DFT results

TaB12 [Fm-3m]
functional: r²SCAN
bulk modulus: 249 GPa

Li2HgSiS2Se2 [Fmm2]
functional: SevenNet-0+D3(BJ) (machine-learned potential)
bulk modulus: 36 GPa

orthorhombic C₅H₃At₂N [Fmm2]
functional: HSE06+D3(BJ)
bulk modulus: 12 GPa

monoclinic Ba₃HfZr₂P₆ [C2/m]
functional: SevenNet-0 (machine-learned potential)
bulk modulus: 70 GPa

trigonal Cd₃SeTe₂ [P-3m1]
functional: rev-vdW-DF2
bulk modulus: 55 GPa

orthorhombic Nb₁₁Cr [Cmmm]
functional: PET-OMat-S (machine-learned potential)
bulk modulus: 173 GPa

Cs2FeSe2 [Ibam]
functional: PET-OMat-S (machine-learned potential)
bulk modulus: 15 GPa

cubic NaSrCoH₆ [F-43m]
functional: PBEsol
bulk modulus: 42 GPa

trigonal Ga₂Al₄P₃As₃ [P3m1]
functional: GAM
bulk modulus: 70 GPa

Fe5PdNi6 [Immm]
functional: SevenNet-l3i5 (machine-learned potential)
bulk modulus: 192 GPa

tetragonal TaMoCo₅Pt [P4/mmm]
functional: PBEsol
bulk modulus: 280 GPa

tetragonal HfTaGe [I4/mmm]
functional: r²SCAN
bulk modulus: 167 GPa

tetragonal Ti₅MoRu₄ [P4/mmm]
functional: MACE-MPA-0 (machine-learned potential)
bulk modulus: 209 GPa

Y3Sc2In2N7 [I4/mmm]
functional: PET-OMat-S+D3(BJ) (machine-learned potential)
bulk modulus: 169 GPa

tetragonal Ti₅W₄Ir [P4/mmm]
functional: PBEsol
bulk modulus: 214 GPa

rhombohedral TiWCo₉Cu [R3m]
functional: EAM (force field)
bulk modulus: 164 GPa